Calculated properties

bare TiN(100), reaction Hf(MeCp)2Me(OMe) → Hf(MeCp)2(OMe)* + Me* (Hf(MeCp)2Me(OMe) = methoxo(methyl)bis(methylcyclopentadienyl)hafnium), 1.16 nm² cell
functional: r²SCAN+rVV10
remark: crowded by its periodic images
Bader charge of the reacting Ti atom at the transition state: 1.81 e
Bader charge of the reacting Hf atom at the transition state: 2.13 e
Bader charge of the reacting C atom at the transition state: -0.42 e